Computed values

1. solid Ti(C11H19N2)3(C2H2N3) (C11H19N2 has SMILES CC(C)(C)c1cc(C(C)(C)C)[n-]n1, C2H2N3 has SMILES c1nc[n-]n1), molecular solid crystallizing in P21/c, primitive cell containing 4 formula units: rev-vdW-DF2 mean Ti–N bond distance 2.035 Å, closest intermolecular N···H contact 2.38 Å, intermolecular d_min(H···H) 2.16 Å, closest intermolecular C···H contact 2.77 Å